We ran PET-OMat-S (machine-learned potential) on Mo substituting for Ta (site 1 of 2) in Hf2Ta3NbC6 (space group P2/m) (1 in 6) and found that its substitution energy is 1.58 eV. When As<sub>Si</sub> (site 1 of 3) in Ni<sub>4</sub>GeSi<sub>3</sub> (space group No. 6) (1/12 substitution) is calculated with MACE-MPA-0 (machine-learned potential), the substitution energy is 0.49 eV. When Si<sub>P</sub> in Na3As-type Li<sub>3</sub>P (biaxial ε<sub>∥</sub> = +2% on (0001), doping level 1/18) is calculated with DFT (r2SCAN) (remark: doubtful: it includes the strain energy of another functional's geometry), the substitution energy is 2.99 eV. We ran rev-vdW-DF2 on S<sub>Te</sub> in HfZrSe<sub>3</sub>Te (space group No. 156) (1/4 substitution) and found that its substitution energy is -1.33 eV. We ran DFT (PBE) on P<sub>C</sub> in V<sub>2</sub>CN (space group No. 123) (1/8 substitution) and found that its substitution energy is 1.73 eV. We ran MACE-MPA-0 (machine-learned potential) on P substituting for Se (site 1 of 2) in α-AuSe (space group C2/m) (1 in 12) (remark: doubtful: it includes the strain energy of another functional's geometry) and found that its substitution energy is 0.56 eV. When S substituting for Br in Cd2Cl3Br (space group P3m1) (1 in 4) is calculated with DFT (LDA) (remark: doubtful: it includes the strain energy of another functional's geometry), the substitution energy is 2.48 eV. When C<sub>P</sub> in In<sub>3</sub>PAs<sub>2</sub> (space group No. 156) (1/4 substitution) is calculated with PBE+D3(BJ) (remark: doubtful: it includes the strain energy of another functional's geometry), the substitution energy is 3.21 eV. When Cu substituting for Au in purple plague (AuAl2) (space group Fm-3m) (1 in 16) is calculated with SevenNet-0 (machine-learned potential), the substitution energy is 0.78 eV. We ran PBE+D3(BJ) on V substituting for Mo in WMoSe4 (space group P-6m2) (under -1.6% of biaxial strain in the (0001) plane, 1 in 4) and found that its substitution energy is 0.16 eV. When Br substituting for Te in rock-salt LaTe (space group Fm-3m) (1 in 16) is calculated with rSCAN (remark: doubtful: it includes the strain energy of another functional's geometry), the substitution energy is 0.66 eV. When Zr substituting for Lu in LuCu5 (space group I-4m2) (under -2% of biaxial strain in the (001) plane, 1 in 4) is calculated with DFT (PBE) (remark: doubtful: it includes the strain energy of another functional's geometry), the substitution energy is 0.18 eV. When Au<sub>Ag</sub> (next to 12 Ag) in Ag<sub>3</sub>Cu<sub>2</sub>In (space group No. 187) (1/12 substitution) is calculated with DFT (r2SCAN), the substitution energy is -0.26 eV. When Pb substituting for Al in TiCuAl4 (space group I4/mmm) (1 in 16) is calculated with PET-OMAD-S (machine-learned potential), the substitution energy is -0.02 eV. When Cu substituting for Mg (site 3 of 3) in Mg5ZnO6 (space group Cmmm) (1 in 20) is calculated with DFT (PBEsol), the substitution energy is 5.10 eV. When Cl<sub>O</sub> in YAgO<sub>2</sub> (space group No. 194) (1/16 substitution) is calculated with DFT (PBEsol), the substitution energy is 2.98 eV.